Computed values

| compound | method | remark | log10(k_f/s⁻¹) at 200 °C | log10(k_f/s⁻¹) at 300 °C | log10(k_f/s⁻¹) at 400 °C | 300 °C reverse rate constant per site at unit coverages, log10(k/s⁻¹) |
|---|---|---|---|---|---|---|
| the reaction CHC(CF)O* → CHC(C)O* + F* on Cu(111) | harmonic transition-state theory on RPBE//rev-vdW-DF2 | - | 3.2 | 4.9 | 6.2 | 6.2 |
| HCO* → CH* + O* on Mo(321) | harmonic transition-state theory on rev-vdW-DF2 | this method missed its lab check on barriers | 10.9 | 11.3 | 11.5 | -3.3 |